Simulation summary

We ran DFT-PBE on tungsten diarsenide [C2/m] (ε_[100] = -1.5%, uniaxial) and found that its volume is 17.2 Å³/atom.